Simulation summary

formula & symmetry & system & theory & calculated band gap E$_{g}$ [eV] & lab value \\
\hline
Ga2S3 & Imm2 & at 2 GPa & GW (G0W0 from PBE) & 2.9 & Ga2S3 (Cc) at ambient pressure: band gap 2.8 eV \\